DFT results

Sr2Li2HfSe5 (C2/m, #12) was studied in PBEsol (remark: without LO-TO splitting), where its highest Γ-point phonon frequency equals 415 1/cm.
Within r²SCAN, CaLaIn4 (Imm2, #44) (-3% uniaxial strain along [100], other dimensions held) (remark: without LO-TO splitting) is found to have a highest Γ-point phonon frequency of 166 1/cm.